{"compound": "tetragonal MgPb2Zn2Se5", "space_group": "I-4m2", "method": "HSE06", "lowest optical phonon at the zone centre (negative if imaginary) [cm⁻¹]": -35.25}
{"compound": "tetragonal CsZn4P2As", "space_group": "P4/mmm", "method": "PBEsol+SOC", "remark": "doubtful: differences from other cells or methods may come from unequal k-meshes, smearings or other settings", "lowest optical phonon at the zone centre (negative if imaginary) [cm⁻¹]": 15.49}
{"compound": "cubic FrAlO2", "space_group": "Fd-3m", "method": "PBEsol", "lowest optical phonon at the zone centre (negative if imaginary) [cm⁻¹]": 81.60, "mean electronic relative permittivity": 3.595, "long-wavelength refractive index (mean over directions)": 1.896, "birefringence (extraordinary less ordinary index)": 0.000}
{"compound": "cubic NiPd3Si8", "space_group": "Pm-3m", "method": "SevenNet-0 (machine-learned potential)", "lowest optical phonon at the zone centre (negative if imaginary) [cm⁻¹]": -31.87}